First-principles data

Compound & System & Theory & Remark & Result \\
\hline
Si–O bond scission in Si(OSiH$_{3}$)$_{2}$(CH$_{3}$)–OSiH$_{3}$ (low-k SiCOH cluster model) by HF together with H$_{3}$O⁺ in water & +3 explicit H2O, [etchant] = 1 mol/L, preassociated, alternative path 2 (not the lowest), associative & PBE0-D3(BJ)/SMD//B3LYP-D4 & this method missed its lab check & Gibbs free energy barrier at 25 °C (largest rise from the reactants or any preceding minimum) 93.1 kJ/mol \\
nucleophilic cleavage by F⁻ of the Si–N bond in the SiF$_{3}$-N(SiH$_{3}$)$_{2}$ cluster model of Si3N4 in aqueous media & 1 further explicit water, etchant at 1 mol/L, associative path & ωB97M-V/C-PCM//B3LYP-D4 & this method missed its lab check; with so few waters the barrier may be far off; ωB97M-V's Si-N barriers are far below those from measured etch rates & Gibbs free energy barrier at 25 °C (largest rise from the reactants or any preceding minimum) 70.1 kJ/mol; log₁₀(k$_{TST}$/s⁻¹) per bond (25 °C, [etchant] = 1 M) 0.5 \\
H$_{3}$PO$_{4}$-promoted aqueous-phase hydrolysis of the Si-Ge linkage in the SiH(GeH$_{3}$)(OH)-GeH$_{3}$ cluster representing SiGe & 1 M etchant, +3 explicit H2O, direct reaction, no adduct formed & ωB97M-V/C-PCM//B3LYP-D4 & this method missed its lab check; ωB97M-V's barriers for Ge and SiGe are far above those from measured etch rates & Gibbs free energy barrier at 25 °C (largest rise from the reactants or any preceding minimum) 101.6 kJ/mol; log₁₀(k$_{TST}$/s⁻¹) per bond (25 °C, [etchant] = 1 M) -5.0 \\
Ge–Si bond cleavage in Ge(SiH$_{3}$)(OH)$_{2}$-SiH$_{3}$ (a cluster model of SiGe) by HF in aqueous solution & 6 additional explicit water molecules, 1 M etchant, associative mechanism & LC-ωPBE-D3(BJ)/SMD//B3LYP-D4 & this method missed its lab check; ωB97M-V's barriers for Ge and SiGe are far above those from measured etch rates & Gibbs free energy barrier at 25 °C (largest rise from the reactants or any preceding minimum) 160.4 kJ/mol; log₁₀(k$_{TST}$/s⁻¹) per bond (25 °C, [etchant] = 1 M) -15.3 \\